DFT results

formula	space group	case	method	density of states within about 0.4 eV of the Fermi level [states/eV per atom]
tetragonal Nb3B2	P4/mbm, no. 127	Sn substituting for Nb (Sn_Nb) (6-fold site), substituted fraction x = 1/18	r2SCAN	0.321